Q: What does r2SCAN give for FeGeMg [P4/nmm, tetragonal]?
A: The m(Fe) is 2.69 Bohr magnetons and the m(Ge) is -0.08 Bohr magnetons.

Task: estimate the r2SCAN result for Mg2OSc6 [Fm-3m, cubic].
Answer: interband part of Im ε(ω) at a photon energy of 0.5 eV 62, interband part of Im ε(ω) at a photon energy of 0.75 eV 47, interband part of Im ε(ω) at a photon energy of 1 eV 36, interband part of Im ε(ω) at a photon energy of 1.25 eV 22, interband part of Im ε(ω) at a photon energy of 1.5 eV 19 and interband part of Im ε(ω) at a photon energy of 2 eV 12